Computed values

Crystal & Case & Method & Remark & Result \\
\hline
AlI(ads) on (Al,Co)-terminated CoAl(110) with O preadsorbed at 6.6 nm⁻² & in-plane cell area 0.91 nm² & rev-vdW-DF2 & this method missed its lab check on clean surfaces & chemisorption or physisorption energy (negative if bound) -3.75 eV; weakening of adsorption relative to the clean surface (positive if weaker) -0.68 eV \\
C6H8 (1,3-cyclohexadiene) adsorbed on Rh(111) precovered by 3.0 PF3 per nm² & 1.01 nm² cell, chd: 1,3-cyclohexadiene & r2SCAN+rVV10//rev-vdW-DF2 & the same calculation in rev-vdW-DF2 missed its lab check on clean surfaces; the slab's lower magnetic state isn't used & chemisorption or physisorption energy (negative if bound) -2.73 eV; weakening of adsorption relative to the clean surface (positive if weaker) 0.08 eV \\
SiH(NMe2)3 adsorbed on amorphous HfO2 with 6.7 F per nm² & intact molecule, surface coverage 0.84 nm^-2 & rev-vdW-DF2//r2SCAN+rVV10 & not checked against measurements; one small patch, and a learned potential made the glass; the surface is metastable, as it has a lower form & E_slab+ads − E_slab − E_ads,free -1.65 eV \\
Ta(CH3)3Cl2 adsorbate on Si-terminated TaSi2(10-12) bearing 6.5 I atoms nm⁻² & in-plane cell area 1.53 nm² & optB88-vdW//rev-vdW-DF2 & the same calculation in rev-vdW-DF2 missed its lab check on clean surfaces; the surface itself rearranges; an adsorbed state may be short-lived; the search may have missed a lower arrangement of the layer & chemisorption or physisorption energy (negative if bound) -0.63 eV \\